Formula & Space group & System & Theory & Remark & Result \\
\hline
Cs5Ce2F12 & C2/m & - & r2SCAN+U & - & mean atoms-in-molecules (AIM) charge on Cs 0.92 e; mean atoms-in-molecules (AIM) charge on Ce 2.55 e; mean atoms-in-molecules (AIM) charge on F -0.81 e \\
La2AlCrO6 & C2/m & - & r2SCAN+U & - & Cr 3d electron count per atom (filled states) 4.1; Cr 3d-band center vs. VBM (occupied states) -2.31 eV; O 2p electron count per atom (filled states) 4.9; O 2p-band center vs. VBM (occupied states) -3.14 eV \\
CrSn2V3(PO4)6 & P1 & - & r2SCAN+U & - & Vzz(Cr) -0.43 ×10²¹ V/m²; (Vxx − Vyy)/Vzz at the Cr site 0.50; magnitude of e²qQ/h at the Cr site 1.57 MHz; position of the highest-frequency peak in the chromium NQR spectrum 0.817 MHz \\
Ti2VPt & P42/mmc & - & r2SCAN & - & largest local spin moment inside an integration sphere 0.76 μB \\
Pt2ZrGa & Fm-3m & - & r2SCAN & - & average QTAIM atomic volume of Pt 21.1 Å^3; average QTAIM atomic volume of Zr 12.1 Å^3; average QTAIM atomic volume of Ga 13.0 Å^3 \\
LaZnGaAl2 & I-4m2 & - & r2SCAN & - & Vzz(Al) 0.48 ×10²¹ V/m²; (Vxx − Vyy)/Vzz at the Al site 0.23; magnitude of e²qQ/h at the Al site 1.69 MHz; position of the highest-frequency peak in the aluminum NQR spectrum 0.503 MHz \\
C8H5ClO3 & P21/c & - & r2SCAN+rVV10 & - & cell volume per atom 10.2 Å^3/atom \\
CaRh2Bi2 & P21/m & - & r2SCAN & - & unscreened intraband plasma energy 3.53 eV; smallest principal value of unscreened ħω_p 2.26 eV; lowest plasmon excitation energy 12.15 eV; negative of the ratio of the real to the imaginary part of the permittivity at 633 nm 0.38; opaque-surface solar absorptance α_sol 42 %; T_vis of a 10 nm film 38 % \\
Sc4GeAs2Se & P2/m & - & r2SCAN & - & σ_abs/V for a small spherical nanoparticle in water at λ = 400–700 nm 14 μm²/μm³; σ_abs/V for a small spherical nanoparticle in water at λ = 700–1350 nm 6.2 μm²/μm³ \\
Ni8AlGe2 & C2/m & - & r2SCAN & - & unscreened intraband plasma energy 4.10 eV; smallest principal value of unscreened ħω_p 3.82 eV; lowest plasmon excitation energy 18.31 eV; negative of the ratio of the real to the imaginary part of the permittivity at 633 nm 0.45; opaque-surface solar absorptance α_sol 38 %; T_vis of a 10 nm film 31 % \\
Ba2Zn3In & Fmmm & - & r2SCAN & - & formation energy per atom -0.29 eV atom⁻¹ \\
Ba2CaWO6 & Fm-3m & - & r2SCAN & - & energy spacing of the two uppermost valence bands 0.00 eV \\
CaAl4Se7 & Pmn21 & - & r2SCAN+rVV10 & - & formation energy per atom -1.17 eV atom⁻¹ \\
HfZrCo2H6 & Amm2 & - & r2SCAN & - & calculated band gap in the presence of spin-orbit coupling 0.00 eV \\
AgIn3Sn2Se8 & R3m & - & r2SCAN+rVV10 & - & σ_abs/V for a small spherical nanoparticle in water at λ = 400–700 nm 6.6 μm²/μm³; σ_abs/V for a small spherical nanoparticle in water at λ = 700–1350 nm 3.4 μm²/μm³ \\
Sc8CoAg2 & C2/m & - & r2SCAN & - & cell volume per atom 21.3 Å^3/atom \\
AgZn14Ga & Amm2 & - & r2SCAN & - & DOS at the Fermi level 0.21 per eV per atom \\
Mn2CoPt8 & C2/m & - & r2SCAN & - & μ_Co 2.30 μB \\
RbGeI2Br & Cm & - & r2SCAN+rVV10 & - & energy spacing of the two uppermost valence bands 1.43 eV \\
Ca3RhBi2 & Pnma & - & r2SCAN+rVV10 & - & plasma frequency 1.49 eV; Fermi-surface rms average of vF 2.74 ×10⁵ m/s; λ × ρ0 63.9 ×10⁻¹⁶ Ω m²; smallest principal plasma frequency 0.55 eV; largest intraband plasma frequency 2.44 eV; product of resistivity and electron mean free path along the most favourable axis 24.8 ×10⁻¹⁶ Ω m² \\
SrPdZnSb2 & P4/nmm & - & r2SCAN & - & mean atoms-in-molecules (AIM) charge on Sr 1.45 e; mean atoms-in-molecules (AIM) charge on Pd -0.74 e; mean atoms-in-molecules (AIM) charge on Zn 0.19 e; mean atoms-in-molecules (AIM) charge on Sb -0.45 e \\
Ti10FeAs5 & I422 & - & r2SCAN & - & minimum iron–arsenic bond distance d_min 2.52 Å; NN Ti–Ti separation 2.52 Å; minimum titanium–arsenic bond distance d_min 2.58 Å; minimum titanium–iron bond distance d_min 2.60 Å \\
Mg(HSO4)2·H2O & P21/c & - & r2SCAN+rVV10 & - & mean atoms-in-molecules (AIM) charge on Mg 1.80 e; mean atoms-in-molecules (AIM) charge on H 0.65 e; mean atoms-in-molecules (AIM) charge on S 4.10 e; mean atoms-in-molecules (AIM) charge on O -1.40 e \\
CuBSe2 & C2/m & - & r2SCAN & metallic, and in good metals electrons carry most of the heat & ratio of bulk to shear moduli (K/G) 1.77; longitudinal elastic wave velocity (vl) 3.65 km s⁻¹; shear-wave speed cs 2.07 km s⁻¹; average sound velocity 2.30 km s⁻¹; Debye temperature θD 259 K; minimum phonon thermal conductivity 0.62 W/m-K \\
IrPd3In4 & P4/mmm & - & r2SCAN & - & density of states at the Fermi energy including spin-orbit interaction 0.29 per eV per atom \\
YPS4 & P-1 & - & r2SCAN+rVV10 & - & stiffness coefficient c45 1.0 GPa; stiffness coefficient c46 -2.8 GPa; stiffness coefficient c56 1.9 GPa \\
Ba3Mn2O6 & I4/mmm & - & r2SCAN & - & average spin moment per Mn atom including induced moments 3.94 μB \\
NiCu7 & Fm-3m & - & r2SCAN & - & Vzz(Ni) 0.00 ×10²¹ V/m² \\
C6H12ClNO2 & P21 & - & HSE06 & - & calculated minimum direct energy gap 6.69 eV; calculated band gap in the presence of spin-orbit coupling 6.59 eV \\
NbNi4Zn5 & P4/mmm & - & r2SCAN & metallic, and in good metals electrons carry most of the heat & ratio of bulk to shear moduli (K/G) 3.41; longitudinal elastic wave velocity (vl) 5.15 km s⁻¹; shear-wave speed cs 2.36 km s⁻¹; average sound velocity 2.66 km s⁻¹; Debye temperature θD 342 K; minimum phonon thermal conductivity 1.0 W/m-K \\
Sb(SO4)2 & P-3m1 & 121Sb nuclear gamma resonance (NGR) spectrum & r2SCAN+rVV10 & - & δ(Sb) relative to InSb -3.26 mm/s; Mössbauer quadrupole coupling of antimony -2.57 mm/s; Vzz(Sb) 5.87 ×10²¹ V/m²; (Vxx − Vyy)/Vzz at the Sb site 0.00 \\
Zr3MoRh2 & P4/mmm & - & r2SCAN & - & ρλ product along the least favorable axis 18.6 ×10⁻¹⁶ Ω m² \\